Mg9Be (space group Pmmn)
functional: r2SCAN
ΔHf: 0.12 eV atom⁻¹

Ir4SiTe7 (space group R3)
functional: r2SCAN
theoretical band-gap energy: 0.00 eV

ZrO2 (space group P2_1/m)
functional: the RPA on two polymorphs (on r²SCAN's orbitals)
random-phase approximation (RPA) energy referenced to the alternative crystal structure: 22 meV atom⁻¹

HfZr3Fe4Ge2Si2 (space group Pmm2)
functional: r2SCAN
largest local moment: 2.67 μB
Js: 0.60 T
Fermi-level spin polarization magnitude: 2 %
ferromagnetic stabilization energy relative to the lowest competing magnetic order: 18 meV per magnetic atom

LiNi8Ga3O16 (space group C2)
functional: r2SCAN
K0: 182 GPa

AgCdZnAlS4 (space group I-4)
functional: HSE06
theoretical min. direct gap: 2.82 eV

Mg4PoSe3 (space group Pmn21)
functional: r²SCAN+rVV10
magnetic moment per atom: 0.00 μ_B/atom

CuAu2TaTe4 (space group I222), (010) facet
functional: r²SCAN+rVV10
ionization energy: 4.46 eV

Zn3WO6 (space group Pa-3)
functional: r2SCAN
K0: 122 GPa

Cu13Ge2 (space group P-1)
functional: r2SCAN
volume per atom: 12.0 Å^3/atom

zinc-blende AlP
functional: HSE06
theoretical min. direct gap: 4.16 eV
mass per unit volume: 2.34 g/cm3
energy relative to competing phases: -567 meV atom⁻¹
experimental value: smallest direct gap = 3.62 eV, density = 2.4 g/cm³ (cubic, 300 K)

Rb5LaBi4Te10 (space group C2/m), neutral missing Te atom (VTe)
functional: r²SCAN+rVV10
total magnetic moment change ΔM upon vacancy formation: 0.00 μB

BiCuSI2 (space group P3m1)
functional: r²SCAN+rVV10
magnetic moment per atom: 0.00 μ_B/atom

Y3BiO6 (space group R-3)
functional: HSEsol
magnetic moment per atom: 0.00 μ_B/atom

alpha-MnTe, elements: metals
functional: r2SCAN
remark: another defect is cheaper
formation energy of the most stable exchange antisite pair: 6.51 eV

Ba11As4Se5 (space group C2)
functional: r2SCAN
magnetic moment per atom: 0.00 μ_B/atom

KCa6V4O17 (space group C2/m)
functional: r²SCAN+U
shear modulus: 24 GPa
Young's modulus E: 64 GPa

Sc2Ge2O7 (space group Fd-3m), (100) surface
functional: r2SCAN
ionization energy: 6.61 eV

K2ZnO2 (space group Ibam)
functional: the study of doping limits (r²SCAN, against HSE06's band edges)
p-type pinning level E_pin − E_VBM: 0.09 eV
E_CBM − E_pin for n-type doping: 0.65 eV

FeCo2Al4 (space group I4/mmm)
functional: r2SCAN
√⟨v_F²⟩: 4.60 10⁵ m/s
a-axis plasma frequency: 3.19 eV
b-axis plasma energy ħω_p: 3.19 eV
plasma energy along the c direction: 2.81 eV

Zn2PdO4 (space group P4_122)
functional: NEVPT2
d–d excitation energy to the ³T_2(F) state of nickel(II): 1.23 eV
Ni²⁺ ³T_1(F) absorption band energy: 2.07 eV
Ni(II) ³T1(P) d–d band energy: 3.62 eV

LiZrIrSi (space group F-43m)
functional: PBEsol
mass per unit volume: 9.10 g/cm3
energy relative to competing phases: 37 meV atom⁻¹

Ca4As2O (space group Pnma), (110) facet
functional: r²SCAN+rVV10
surface formation energy: 0.86 J m⁻²

Ca6Zr7Tc(BO3)14 (space group R-3)
functional: HSE06
theoretical band-gap energy: 1.78 eV